We ran r2SCAN+rVV10 on the etch step (*O)3Si(CH3) + HF(g) + NH3(g) → (*O)2SiF(CH3) + *OH + NH3(g) (HF breaking the Si-O back bond, with NH3 as the proton's relay) on α-cristobalite SiO2(101) with 4.9 Si-CH3 per nm² (1.63 nm² cell) (remark: not checked against measurements) and found that its ΔE_ads of the co-adsorbed reactant pair (negative if favorable) is -1.02 eV, its reaction energy from separated reactants to separated products is -0.01 eV, its overall reaction energy at the best site identified (reactants and products both separated) is -0.51 eV and its energy of reaction from infinitely separated reactants to surface-bound products prior to desorption is -0.27 eV.